Computed values

FeMnYGe2(100) (I-4m2) (t_film = 7.8 Å) was studied in MS-B86bl, where its electronic DOS in a window of about ±0.2 eV centered on the Fermi energy equals 0.566 states/eV per atom, its spin polarisation of the electronic states near the Fermi level equals 9.33 % and its maximum atom-resolved spin moment equals 3.662 μB. Within BLYP, Ir2SrSi2 (P4/nmm) is found to have a calculated band gap of 0.00 eV. Within DFT-HSE06, bismuth on the selenium site in ordered Cd0.5Hg0.5Se (I-42d) (1 out of 16) is found to have a calculated occupied-unoccupied gap of 0.000 eV. The (110) surface of Mg4Ag5Zn (P4/mmm) (9.2 Å film) was studied in DFT-r2SCAN, where its surface formation energy equals 0.93 J m-2. Within HISS, Nb2Si3C5 (P3m1) is found to have an electronic DOS in a window of about ±0.4 eV centered on the Fermi energy of 0.238 states/eV per atom. Rb2TiSb2 (Ibam) was studied in DFT-r2SCAN, where its calculated band gap equals 0.37 eV. Within DFT-HSE06, Y substituting for In in Bi2Te3-type In2Te3 (R-3m) (1 in 14) (remark: doubtful: the cells may differ in a second way, such as a distortion that only some of them made, so their differences needn't come from the stated change) is found to have an electronic DOS in a window of about ±0.4 eV centered on the Fermi energy of 0.079 states/eV per atom. The (10-10) surface of Ca2Au6Sb (P-3m1) (16.5 Å film) was studied in DFT-PBEsol, where its electronic DOS in a window of about ±0.2 eV centered on the Fermi energy equals 0.343 states/eV per atom. SnMn2F6(11-20) (P-31m) (t_film = 5.5 Å) was studied in DFT-PBEsol, where its ionization potential (IP) equals 5.03 eV. Aluminum on the germanium site (site 1 of 9) in Ge9Si5 (Imm2) (1 out of 18) was studied in DFT-r2SCAN (remark: doubtful: it includes the strain energy of another functional's geometry), where its substitution energy E_sub equals 0.59 eV. Pb8Se3S3Te2 (F222) was studied in PET-OMat-S (machine-learned potential), where its mean atomic volume equals 30.3 Å³/atom. Within DFT-HSE06, FeYGe2 (R-3m) (remark: not the ground state) is found to have an electronic DOS in a window of about ±0.2 eV centered on the Fermi energy of 0.315 states/eV per atom, a spin polarisation of the electronic states near the Fermi level of -28.16 % and a maximum atom-resolved spin moment of 2.297 μB.